DFT results

Formula & Symmetry & Theory & Result \\
\hline
Au2GaAlSe4 & I-42m & DFT (PBEsol) & formation enthalpy -0.33 eV/atom \\
rhombohedral LaAsO$_{3}$ & R3m & r2SCAN meta-GGA & lowest q = 0 optical phonon frequency ν$_{opt}$ (minus sign if imaginary) 117.8 1/cm; mean phonon thermal conductivity κ$_{ph}$ at a temperature of 300 K 3.199 W m⁻¹ K⁻¹; in-plane (⊥ c) lattice thermal conductivity at 300 K 3.523 W m⁻¹ K⁻¹; phonon thermal conductivity along the c-axis at 300 K 2.551 W m⁻¹ K⁻¹; isotropic average of the lattice thermal conductivity tensor at 300 K in the absence of isotopic disorder 3.200 W m⁻¹ K⁻¹ \\